DFT results

## [Co(C3H3NS)(H2O)5]²⁺ complex in water, octahedral, quartet, ligand bound by 1 ring N; ligand, in any protonation state: thiazole
B3LYP-D4/C-PCM with 12 explicit outer waters results
mean Co–N_ring bond distance: 2.136 Å
Co–water bond distance (avg.): 2.140 Å
number of hydrogen bonds donated to outer-sphere water molecules: 9
H-bond count with outer waters (solute as acceptor): 2

## aqueous [Co(C2H4N4)(H2O)5]²⁺, octahedral, quartet, ligand bound by 1 ring N, protonated at ring N; ligand, in any protonation state: 3-amino-1,2,4-triazole
B3LYP-D4/C-PCM with 12 explicit outer waters results
mean Co–N_ring bond distance: 2.113 Å
Co–water bond distance (avg.): 2.152 Å
number of hydrogen bonds donated to outer-sphere water molecules: 10
H-bond count with outer waters (solute as acceptor): 4